F diffusion along the Σ7 (321)[-111] symmetric tilt grain boundary in bcc Mo; r2SCAN meta-GGA (remark: this method missed its lab check); substitutional fluorine energy relative to the most stable fluorine state there 0.88 eV; energy of the F interstitial relative to the lowest-energy F configuration there 0.00 eV